First-principles data

- EtNH2 adsorbed on bare monoclinic ZrO2(-111), molecular adsorption, coverage 0.75 nm⁻²: r2SCAN+rVV10 shortest bond from adsorbate N to surface Zr 2.38 Å, shortest hydrogen bond (N-H···O, from the adsorbate's H to the acceptor) 1.93 Å, largest change in N-H bond length on adsorption 0.021 Å, largest change in C-N bond length on adsorption 0.013 Å